* MgHfZrAg, (110)-oriented slab, thickness of about 9 Å, with substitution of the outermost Ag by Au: SG4 D(E) averaged from about 0.2 eV below to about 0.2 eV above EF 0.882 states/eV per atom
* (101)-oriented NbV₄Pt₅ surface in #123, thickness t = 10.7 Å: r2SCAN+SOC (remark: doubtful: it includes the strain energy of another functional's geometry) surface energy γ 2.71 J/m2
* TiTaAl₄ in #119, Sn-for-Al substitution (SnAl) (next to 8 Al and 4 Ti), substituted fraction x = 1/16: r²SCAN lattice parameter a 3.972 Å, cell parameter along the c axis 24.49 Å, avg. dopant–NN distance (12 neighbors) 2.854 Å, relative change in volume per atom 1.964 %
* TaCo₂NiSi₅, (112̄0)-oriented slab, around 8 Å in thickness, indices relative to the ordered structure's axes, outermost Co exchanged for Pt: HSE (remark: doubtful: this k-mesh is coarse for a metal) E_vac − EF 4.69 eV